{"formula": "SnHf2Sc", "sg": "No. 63", "xc": "r²SCAN", "calculated density [g/cm^3]": 9.26, "energy relative to competing phases [meV per atom]": -23, "crystal binding energy relative to isolated atoms [eV per atom]": 5.44, "DOS at the Fermi level [per eV per atom]": 0.52}
{"formula": "Ru2Sr3O9", "sg": "No. 2", "xc": "r²SCAN", "elongation of the equilibrium morphology": 1.3, "equilibrium crystal shape (ECS) flatness": 1.31, "largest {hkl} Wulff area fraction [%]": 34, "weighted surface energy γ̄ (Wulff shape) [J m⁻²]": 0.49, "formation energy of a 5-nanometer particle [eV per atom]": -1.947, "Wadell sphericity of the Wulff polyhedron": 0.856}
{"formula": "HfSr4O6", "sg": "No. 167", "case": "Na in an interstitial position (Na_i)", "xc": "the study of a defect (r2SCAN, against HSE06's band edges)", "defect formation energy E_f (EF at midgap, most favorable chemical potentials) [eV]": 1.03, "interstitial incorporation energy of sodium from its elemental phase, with the Fermi level at the centre of the band gap [eV]": 1.03}
{"formula": "MgGa2SnN4", "sg": "I-42m", "xc": "HSE06", "calculated smallest direct gap [eV]": 2.40, "calculated electronic band gap Eg with SOC included [eV]": 2.39}
{"formula": "SnAu3P7", "sg": "No. 11", "xc": "r²SCAN", "heat of formation [eV per atom]": -0.14}
{"formula": "Cs2Se2", "sg": "No. 55", "xc": "HSE06 with spin-orbit coupling", "ΔEg (smallest vertical gap minus band gap, HSE06 with SOC) [eV]": 0.08, "HSE06 energy gap without minus with spin-orbit interaction [eV]": 0.03}
{"formula": "(100)-oriented rock-salt RbF surface", "sg": "No. 225", "xc": "r²SCAN", "E_surf [J m⁻²]": 0.19}
{"formula": "AgTe2", "sg": "Pa-3", "xc": "r2SCAN+rVV10", "lowest energy change on exchanging the positions of two dissimilar atoms [eV]": 1.00}
{"formula": "α-Hf2O(PO4)2", "sg": "C2/m", "case": "(10-1) surface", "xc": "r2SCAN+rVV10", "E_surf [J m⁻²]": 0.71}
{"formula": "(112)-oriented MnNi2Ge surface", "sg": "No. 139", "case": "slab: large", "xc": "RPBE", "DFT (RPBE) adsorption energy for H* [eV]": -0.52, "DFT (RPBE) adsorption energy for Cl* [eV]": -1.09, "hydrogen adsorption energy minus chlorine adsorption energy calculated with the RPBE functional [eV]": 0.57}
{"formula": "IrSn11Ba4O16", "sg": "No. 1", "xc": "r²SCAN", "shear modulus [GPa]": 22, "tensile modulus [GPa]": 56}
{"formula": "Sn2Hg3Sr3", "sg": "No. 63", "case": "compare: mixture", "xc": "RPBE", "V0 (RPBE) [Å³/atom]": 32.64, "energy of formation E_f at the RPBE level [eV per atom]": -0.407}
{"formula": "MgBa2O3", "sg": "No. 15", "xc": "r²SCAN", "calculated density [g/cm^3]": 5.43, "energy relative to competing phases [meV per atom]": 31, "crystal binding energy relative to isolated atoms [eV per atom]": 5.18}
{"formula": "K2AuBi", "sg": "Cmcm", "xc": "r2SCAN+rVV10", "magnetization M [Bohr magnetons per atom]": 0.00}
{"formula": "Li4MnNbW2O12", "sg": "P1", "xc": "r²SCAN", "calculated density [g/cm^3]": 5.99, "energy relative to competing phases [meV per atom]": 37, "crystal binding energy relative to isolated atoms [eV per atom]": 5.73}
{"formula": "(110)-oriented chalcopyrite AlCuTe2 surface", "case": "atoms: as cut", "xc": "HSE06, as a correction to r2SCAN+rVV10", "IP (HSE06) [eV]": 5.09, "HSE06 electron affinity [eV]": 2.83}
{"formula": "(010)-oriented ordered Mg0.5Cd0.25Zn0.25S surface", "sg": "No. 31", "xc": "r²SCAN", "E_surf [J m⁻²]": 0.47}
{"formula": "(101)-oriented Zr2Sc2N3 surface", "sg": "No. 12", "xc": "r²SCAN", "workfunction [eV]": 2.95}
{"formula": "NbZrN2", "sg": "No. 123", "case": "face: (0 0 1)", "xc": "r2SCAN, with faces that a learned potential relaxed and DFT didn't", "E_form of a 5 nm particle from MLFF-relaxed slabs not re-relaxed in DFT [eV per atom]": -1.320}
{"formula": "stannite SnBeCu2S4", "xc": "r²SCAN", "heat of formation [eV per atom]": -0.61}
{"formula": "TiSiO4", "sg": "No. 216", "xc": "r²SCAN", "r2SCAN electronic dielectric constant": 2.45}
{"formula": "Ba4Fe4O11", "sg": "Cmmm", "xc": "r²SCAN", "shear modulus [GPa]": 55, "tensile modulus [GPa]": 142}
{"formula": "AlVMn2", "sg": "No. 225", "experiment": "saturation moment per atom 0.485 μB (L21, 5 K)", "xc": "r²SCAN", "magnetization M [Bohr magnetons per atom]": 1.05}
{"formula": "Zn5Fe2", "sg": "No. 156", "xc": "a learned potential, on slabs that it relaxed and DFT didn't", "mean surface energy γ of the equilibrium morphology (slabs relaxed by ML force field, not by DFT) [J m⁻²]": 1.45, "Wulff area fraction of the main facet family from slabs relaxed with a machine-learning potential but not with DFT [%]": 41, "Wulff shape flatness (MLIP-relaxed slabs, no DFT relaxation)": 1.025, "elongation of the Wulff polyhedron based on surface slabs relaxed by a machine-learned force field instead of DFT": 1, "Wulff particle sphericity Ψ (surface slabs relaxed by a machine-learning force field, not DFT)": 0.94}
{"formula": "Mn8MgSi10O30", "sg": "No. 1", "xc": "r2SCAN+U", "shear modulus [GPa]": 48, "tensile modulus [GPa]": 125}
{"formula": "AlCsTe3", "sg": "No. 14", "xc": "G0W0 from r2SCAN (with r2SCAN's spin-orbit coupling added)", "calculated G0W0+SOC direct band gap [eV]": 2.72, "calculated offset of the smallest direct gap above the band gap in G0W0 with SOC [eV]": 0.12}
{"formula": "Al4FeTh", "sg": "No. 63", "xc": "r²SCAN", "shear modulus [GPa]": 61, "tensile modulus [GPa]": 151}
{"formula": "Zn15Ag2Th2", "sg": "No. 166", "xc": "r²SCAN", "magnetization M [Bohr magnetons per atom]": 0.00}
{"formula": "BiIn8As7", "sg": "No. 216", "xc": "r2SCAN+rVV10", "calculated density [g/cm^3]": 5.86, "energy relative to competing phases [meV per atom]": 24, "crystal binding energy relative to isolated atoms [eV per atom]": 3.12, "DOS at the Fermi level [per eV per atom]": 0.00}
{"formula": "KSi2P3", "sg": "No. 15", "xc": "GW (G0W0 from r2SCAN)", "calculated Eg [eV]": 1.98}
{"formula": "(01-18)-oriented DyNd surface", "sg": "No. 160", "xc": "r2SCAN+rVV10", "E_surf [J m⁻²]": 1.08}
{"formula": "Gd2SnI2", "sg": "P-3m1", "xc": "r2SCAN+rVV10", "sliding energy barrier [meV Å⁻²]": 1.37, "sliding barrier ΔE_slide (larger value if there are two inequivalent gaps) [meV Å⁻²]": 1.37}